DFT results

Sb₂SeTe₂, S_Se defect in a sheet, substitution level 1/7
functional: DFT-HSE06
remark: doubtful
IP: 5.42 eV